Au grown on −2%-strained Pd(100) at 310 K and a deposition rate of 0.2 ML/s was studied in GGA-PBE, where its step-down diffusion barrier equals 0.483 eV.

Cu on Rh(100), at 310 K and 0.05 ML/s was studied in VASP (PBE), where its step-down diffusion barrier equals 0.402 eV, its log₁₀ of the island number density in cm⁻² equals 12.93, its fraction of the seed layer still exposed at 1 ML equals 7.34 % and its fraction of atoms that exchange places with seed atoms equals 0.0 %.